Calculated properties

A Cd-on-Al substitution (Cd_Al) (site 2 of 5) in trigonal ordered W0.5Mo0.5Al5 (space group P312, No. 149) (1 of 30 replaced) was studied in GGA-PBE, where its substitution energy equals 1.5 eV.
A N-on-C substitution (N_C) (next to 3 Si) in trigonal ordered Ge0.5Si0.5C (space group P3m1, No. 156) (1 of 18 replaced) was studied in LDA, where its substitution energy equals -0.7 eV.
Substitutional Pd (Pd_Ag) (site 1 of 2) in 4H-metallic silver (1 of 36 replaced) was studied in LDA (remark: doubtful), where its substitution energy equals -0.2 eV.
Bi substituting for Si in VSi2 (space group P3112) (1 in 18) was studied in r²SCAN, where its substitution energy equals 3.8 eV.
Within GGA-PBEsol, an As-on-Sb substitution (As_Sb) in famatinite Cu3SbS4 (1 of 4 replaced) is found to have a substitution energy of 0.2 eV.
A Ge-on-Si substitution (Ge_Si) (next to 4 Co) in orthorhombic Co3NiSi8 (space group Pmmm, No. 47) (1 of 16 replaced) was studied in PET-OMat-S (machine-learned potential), where its substitution energy equals 0.6 eV.
A Zr-on-Sn substitution (Zr_Sn) in perovskite barium metastannate (1 of 7 replaced) was studied in GGA-PBE (remark: doubtful: it includes the strain energy of another functional's geometry), where its substitution energy equals -6.7 eV.
Within GGA-PBE, a Nb-on-Ir substitution (Nb_Ir) in pyrite iridium disulphide (1 of 8 replaced) is found to have a substitution energy of -1.8 eV.
A W-on-Zr substitution (W_Zr) (site 2 of 2) in rhombohedral ordered Hf0.25Zr0.75N (space group R-3m, No. 166) (1 of 12 replaced) was studied in GGA-PBEsol, where its substitution energy equals 3.8 eV.
A W-on-Ta substitution (W_Ta) in tetragonal ordered Ta0.5Nb0.5Ru (space group P4/mmm, No. 123) (1 of 8 replaced) was studied in r²SCAN (remark: doubtful: it includes the strain energy of another functional's geometry), where its substitution energy equals 1.4 eV.
Te substituting for Se (site 4 of 4) in In3GaSe4 (space group P3m1) (1 in 16) was studied in LDA (remark: doubtful: it includes the strain energy of another functional's geometry), where its substitution energy equals 0.6 eV.
A Zr-on-Hf substitution (Zr_Hf) in rhombohedral HfNb3C4 (space group R-3m, No. 166) (1 of 4 replaced) was studied in MACE-MPA-0 (machine-learned potential), where its substitution energy equals 0.3 eV.